DFT results

1. fluorinated m-HfO<sub>2</sub>(-111) slab with 18.3 F atoms per nm² of surface, Mo atom (bonded to O and 4 Cl, and to F of the surface) of intact adsorbed MoOCl4, coverage 0.76 per nm²: HSE06 ΔSCF on r²SCAN+rVV10 geometries (remark: not checked against measurements; the surface is metastable, as it has a lower form; less sure for a transition metal in a compound) Mo 3d5/2 XPS peak shift on the binding-energy scale (zero at Mo bonded to O and 4 Cl in gas-phase MoOCl<sub>4</sub>) -0.92 eV
2. hydroxylated hexagonal La2O3(0001), with 10.0 OH per nm², Mo atom (bonded to 6 F, and to O of the surface) of intact adsorbed MoF6, coverage 0.83 per nm²: r²SCAN ΔSCF on r²SCAN+rVV10 geometries (remark: not checked against measurements; one of several forms of this termination; the surface is metastable, as it has a lower form; a bond of the surface opens; a little less sure, as it converged slowly; less sure for a transition metal in a compound) shift in Mo 3d5/2 core ionisation energy relative to molybdenum attached to 6 F in MoF<sub>6</sub> gas -6.17 eV, Mo 3d5/2 final-state shift (screening part only) vs. Mo bonded to 6 F in MoF<sub>6</sub>(g) -2.80 eV